Calculated properties

## amorphous In0.78Al0.13Mg0.09Ox
r2SCAN+rVV10 results
remark: a learned potential made the glass; this method failed its lab check; its conductivities tend to be low
kAF (T = 100 K): 0.412 W/(m K)
kAF (T = 150 K): 0.548 W/(m K)
kAF (T = 200 K): 0.644 W/(m K)
kAF (T = 250 K): 0.710 W/(m K)
kAF (T = 400 K): 0.811 W/(m K)
kAF (T = 500 K): 0.840 W/(m K)